DFT results

Q: What does r²SCAN give for FePd6Pt2 [P42/mnm, tetragonal]?
A: The resistivity times mean free path along worst axis is 11.7 ×10⁻¹⁶ Ω m² and the spin polarisation of current is 32 %.

Task: estimate the r²SCAN result for Fe5Ni5Ir2 [C2/m, monoclinic].
Answer: states at Fermi level with spin-orbit coupling 0.68 per eV per atom and cohesive energy with spin-orbit coupling 4.96 eV/atom

Task: estimate the r²SCAN result for HfB [Cmcm].
Answer: field gradient Vzz (Hf) -11.6 ×10²¹ V/m², field gradient's asymmetry (Hf) 0.07, quadrupole coupling size (Hf) 945 MHz, highest NQR line (Hf) 202 MHz, field gradient Vzz (B) -0.35 ×10²¹ V/m² and field gradient's asymmetry (B) 0.40

Task: estimate the r2SCAN+rVV10 result for PbBOF3 [P21/c, monoclinic].
Answer: mean Bader basin volume (Pb) 19.8 Å³, mean Bader basin volume (B) 1.1 Å³, mean Bader basin volume (O) 12.5 Å³ and mean Bader basin volume (F) 12.2 Å³

Q: What does r²SCAN give for Ni12GaAs3 [P4/mmm, tetragonal]?
A: The resistivity times mean free path along worst axis is 29.6 ×10⁻¹⁶ Ω m².

Q: What does r2SCAN+U shifted to the HSE06 gap give for Na2Co(SeO4)2·2H2O [P-1, triclinic]?
A: The refractive index at long wavelengths is 1.69, the electronic permittivity is 2.84, the refractive index at 589 nm is 1.71, the birefringence at long wavelengths is 0.023, the birefringence at 589 nm is 0.021 and the Abbe number is 47.

Task: estimate the r2SCAN+U result for RbUGeO5 [C2/c].
Answer: electrons per atom (filled shells, Ge 4s) 0.6, band centre from the valence band top (filled shells, Ge 4s) -7.67 eV, electrons per atom (filled shells, Ge 4p) 0.9, band centre from the valence band top (filled shells, Ge 4p) -4.39 eV, electrons per atom (filled shells, O 2p) 4.8 and band centre from the valence band top (filled shells, O 2p) -2.70 eV

Task: estimate the r2SCAN+U result for low-temperature clinopyroxene LiCrSi2O6.
Answer: mean Bader basin volume (Li) 3.3 Å³, mean Bader basin volume (Cr) 7.7 Å³, mean Bader basin volume (Si) 2.7 Å³ and mean Bader basin volume (O) 14.1 Å³

Q: What does r²SCAN give for SmBCO (SmBCO)?
A: The permittivity at 633 nm (ε1) is 2.1 and the permittivity at 633 nm (ε2) is 3.6.

Task: estimate the r²SCAN result for Ca4MgAu [F-43m, cubic].
Answer: mean Bader charge (Ca) 1.15 e, mean Bader charge (Mg) -1.79 e and mean Bader charge (Au) -2.80 e

Q: What does r2SCAN+U+rVV10 give for KZnCrCl6 [P-31c, trigonal]?
A: The field gradient Vzz (Cl) is -10.5 ×10²¹ V/m², the field gradient's asymmetry (Cl) is 0.85, the quadrupole coupling size (Cl) is 20.7 MHz and the highest NQR line (Cl) is 11.5 MHz.

Task: estimate the r²SCAN result for MnScSe3 [C2/m, monoclinic].
Answer: calculated least direct gap 0.43 eV